Compound	Space group	Case	Functional	Remark	Result
In-Ga-Zn oxide (amorphous, 1:2:1 metal atomic ratio)	-	O atom (bonded to 2 In and 1 Ga; 3.57 Å from the defect) at an O vacancy (charge 0; the missing O was bonded to 3 In; nearest metals In at 1.8 Å, In at 2.0 Å, In at 2.6 Å, Ga at 3.4 Å and Ga at 4.0 Å)	r²SCAN	such values missed their lab check; a learned potential made the glass; includes a lasting rearrangement of the glass	¹⁷O quadrupole coupling constant (C_Q) 4.77 MHz; quadrupolar asymmetry parameter ηQ 0.22
silicon-I	-	fluorine-tellurium pair (F_{i}–Te_{Si}), lowest-energy configuration for each charge state	r²SCAN	-	relaxation volume in charge state +1 with the Fermi level at the valence band maximum 22.3 Å3; Ω_rel for q = +1 with EF at the conduction-band minimum 19.4 Å3; linear strain dependence of the formation energy under in-plane biaxial tension on (001), defect charge +1, Fermi level pinned at the valence band edge -170 meV/%; dE_f/dε for uniaxial stress ∥ [110] (ε > 0 in tension, q = +1, EF = E_VBM, min. over orientations) -83 meV/%; maximum strain derivative of the defect formation energy over orientations, uniaxial tension along [110], charge state +1, Fermi level at the VBM -77 meV/%
SiH4 on Si-terminated MnP-type RhSi(011), axes b < a < c	-	-	detailed balance with unit sticking on optB88-vdW//rev-vdW-DF2	the same calculation in rev-vdW-DF2 missed its lab check on binding energies	log10 k_des (s⁻¹) at 200 °C 11.6; log10 k_des (s⁻¹) at 300 °C 12.2; log10 k_des (s⁻¹) at 400 °C 12.5
In-Ga-Zn oxide (amorphous, 1:1:4 metal atomic ratio)	-	O atom (bonded to 2 Ga and 1 Zn; 3.05 Å from the defect) at interstitial H (charge +1; as a hydroxyl; nearest metals Zn at 2.3 Å, Ga at 2.4 Å, Ga at 2.7 Å, Zn at 2.8 Å and Zn at 3.2 Å)	LAK on r2SCAN geometries	such values missed their lab check; a learned potential made the glass; includes a lasting rearrangement of the glass	¹⁷O quadrupole coupling constant (C_Q) 5.27 MHz
In2O3 with an amorphous structure	-	O atom (bonded to 3 In; 3.63 Å from the defect) at interstitial H (charge +1; as a hydroxyl; nearest metals In at 2.6 Å, In at 2.6 Å, In at 2.6 Å, In at 3.1 Å and In at 3.5 Å)	HSE06 on r2SCAN geometries	such values missed their lab check; a learned potential made the glass	¹⁷O quadrupole coupling constant (C_Q) 5.96 MHz
interstitial hydrogen close to the interface of nitridated SiO2 on the polar faces of 4H-SiC	-	4.9 Å into the 4H-SiC from interface 1, the Si face, (0001), of 4H-SiC against nitrided SiO2, bonded to 1 C + 1 Si at charge +1, bonded to 4 Si at charge -1	HSE	one site in one model	total spin magnetic moment (q = +1) 0.00 μ_B; d(H–C), shortest bond of the H atom, q = +1 1.107 angstrom; partial charge of the hydrogen atom from intrinsic atomic orbitals, charge state +1 0.22 e
Ti-substituted Pca2₁ Hf0.5Zr0.5O2, 6.25% of cation sites	-	(001) film, +3% epitaxial strain, one Hf15Zr15Ti2O64 SQS supercell	r2SCAN+rVV10	-	O effective coordination number 3.1; mean bond length around O 2.128 angstrom
GaP	F-43m	slip by 1/2[1-10] on (111), in the glide set	PBEsol on r2SCAN geometries	not checked against measurements	unstable stacking fault energy γ_usf with in-plane relaxation also allowed 1412 mJ/m²
wurtzite aluminum nitride	-	oxygen-for-nitrogen substitution (ON), charge -1, atom: O with 3 Al at 1.74 to 1.83 Å, part of the defect	r²SCAN	-	ground-state q_Bader(O) -1.76 e
amorphous Si3N4 with 4.3 NH2 and 4.3 NH per nm²	-	reaction N-H* + SiH4 → N-SiH3* + H2, 1.16 nm² cell, gas at 10 Pa	transition-state theory on r2SCAN+rVV10	this method missed its lab check on sticking probabilities; its edge-sharing tetrahedra may be unusually reactive; one patch of a glass that a learned potential made; the saddle may be that of another motion; the slab has a lower form	Arrhenius activation energy of the reaction from the adsorbed state at 250 °C 1.43 eV; log10(ν / s⁻¹) of the reaction out of the adsorbed state at 250 °C 11.0; log10 of the forward rate constant from the adsorbed state (s⁻¹) at 250 °C -2.8; log10 of the back-reaction rate constant in s⁻¹ at 250 °C -8.3; log10 of the reaction probability per impingement at T = 250 °C -15.0
gaseous ZnMe(vinyl)⁺	-	doublet, cation of: methyl(vinyl)zinc	ωB97X-D3(BJ)	-	ZPVE 2.033 eV
In-Ga-Zn oxide (amorphous, 2:1:2 metal atomic ratio)	-	Zn atom (bonded to 5 O; 3.98 Å from the defect) at an O vacancy (charge 0; the missing O was bonded to 2 In, 1 Ga and 1 Zn; nearest metals Zn at 1.5 Å, In at 1.9 Å, Ga at 2.5 Å, In at 2.6 Å and Zn at 3.1 Å)	r²SCAN	such values missed their lab check; a learned potential made the glass	⁶⁷Zn quadrupole coupling constant (C_Q) 14.4 MHz; quadrupolar asymmetry parameter ηQ 0.18
clean rutile TiO2(110)	-	C atom (in C6H18HfN3; bonded to 3 H and N; one of 6 alike) of the adsorbed product of the step Hf(NMe2)4 → Hf(NMe2)3* + NMe2*, surface coverage 0.87 nm⁻²	HSE06 ΔSCF on r2SCAN+rVV10 geometries	not checked against measurements; the product may have lower forms	C 1s binding energy shift relative to C bonded to 3 H and one N in gas-phase TDMAH -0.09 eV
α-quartz silica	-	vacancy-hafnium pair (VO–HfSi), charge +1, spin 1/2, about C1 symmetry, nucleus: Si with 3 O at 1.58 to 1.59 Å, with the most spin	HSE	this charge is never the stable one; the isotropic part lacks core polarization	weakest principal silicon-29 hyperfine coupling -314 MHz; ²⁹Si hyperfine parameter A2 (principal values ordered by magnitude) -315 MHz; largest-magnitude principal component of A(²⁹Si) -405 MHz
monoclinic HfO2	P21/c	Si on Hf's site, net spin 1 μB at charge -1 and 0 μB at charge -2	HISS + one-dimensional multiphonon theory with HSE06 coupling	such values missed their lab check badly, and real capture can be far faster	direct multiphonon electron capture cross-section at 300 K, charge state -1 8.8e-17 cm²
aqueous conversion of [Ni(H2NSO3)(H2O)5]⁺ (octahedral, triplet, ligand bound by 1 amide N) to [Ni(H2NSO3)(H2O)4]⁺ (octahedral, triplet, ligand bound by 1 amide N and 1 sulfuryl O)	-	balanced by liquid water; ligand, in any protonation state: sulfamate	PBE0-D3(BJ)/SMD//B3LYP-D4 with no outer waters	not checked against measurements; a structure keeps a stray imaginary mode	standard free energy change ΔG° at 25 °C 19.9 kJ/mol
amorphous In-Zn oxide (In:Zn = 2:1)	-	Zn atom (bonded to 4 O at 1.87 to 2.33 Å), defect-free, quenched sample 1	LAK on r2SCAN geometries	such values missed their lab check; a learned potential made the glass	⁶⁷Zn quadrupole coupling constant (C_Q) 36.2 MHz
polar o-HfO2 with 3.12% of the cations replaced by Ba and 1.56% of the O sites left vacant as compensation	-	on a (001) polar-phase template at -2% epitaxial strain, in its own energetically favored orientation, one Hf31BaO63 quasirandom configuration	DFT-LDA	not checked against measurements	pseudocubic short-axis length 4.879 angstrom; second-longest pseudocubic lattice parameter 5.098 angstrom; max(apc, bpc, cpc) 5.220 angstrom
clean Ru(0001)	-	tricarbonyl(trimethylenemethane)ruthenium adsorbed on a full inhibitor layer of methanethiol (bound by MeSH → CH3S* + ½ H2; 6.3 per nm²), A = 1.57 nm², P = 10 Pa	transition-state theory on optB88-vdW//r2SCAN+rVV10	not checked against measurements; with estimated vibrations	lg θeq for molecular adsorption at 250 °C, with no reactions considered -10.6
cyclo[C(CHCH2)CHCHCHCHCH]* → cyclo[C(CHCH)CHCHCHCHCH]* + H* on Mo(110)	-	-	optB88-vdW//rev-vdW-DF2	not checked against measurements	surface reaction energy ΔE, each adsorbate in its own cell -0.23 eV
CH3Br* on Si-terminated Mo3Si(110)	-	-	rev-vdW-DF2	-	shortest adsorbate-to-substrate Br–Mo bond distance 2.77 angstrom; intra-adsorbate C–H bond length 1.09 angstrom; intra-adsorbate C–Br bond length 1.98 angstrom
model of the native oxide film on cobalt, wurtzite CoO(0001) with bridging OH at a surface density of 5.7 nm⁻²	-	reaction pyridine → C5H4N* + H* (by C-H scission), A = 1.40 nm², P = 10 Pa	transition-state theory on r2SCAN+rVV10	this method missed its lab check on sticking probabilities; a by-product's leaving isn't counted; a lower path may exist; includes a rearrangement of the surface; other bonds change too; the product can fall back, so it assumes a further step that takes 1 s	log10(net TOF / s⁻¹) at 150 °C, without competing reactions -5.4; log10(net TOF / s⁻¹) at 250 °C, without competing reactions -6.0; log10(net TOF / s⁻¹) at 350 °C, without competing reactions -7.1; log10(net TOF / s⁻¹) at 450 °C, without competing reactions -7.8
M-phase (P21/c) ZrO2 (001) film with 7 layers of metal ions and vacuum on both sides	-	pristine surface	r2SCAN on r2SCAN+rVV10 geometries	not checked against measurements	surface energy σ (mean of both faces) 1.58 J/m^2; energy above the bulk monoclinic (P21/c) polymorph 379.1 meV per cation; magnitude of the vacuum potential step across the slab 0.02 eV
gaseous RuOF3	-	name: trifluorooxoruthenium	ωB97M-V without VV10//ωB97X-D3(BJ)	not checked against measurements	isotropic static electronic polarizability 6.15 Å3